Computed values

HSE06 gives Ag<sub>3</sub>Al<sub>2</sub>GaS<sub>6</sub> (space group P31m) a highest zone-centre vibration of the computed cell of 418.6 cm⁻¹ and an energy of mixing from AgAlS2 and AgGaS2 in the P3m1 structure of 1.094 meV/atom.
r²SCAN predicts that ordered Cs<sub>1.5</sub>Rb<sub>0.5</sub>N<sub>3</sub>I (space group P4) has a highest zone-centre vibration of the computed cell of 2096 cm⁻¹ and an energy of mixing from Rb2N3I and Cs2N3I in the P4/mbm structure of 3.003 meV/atom.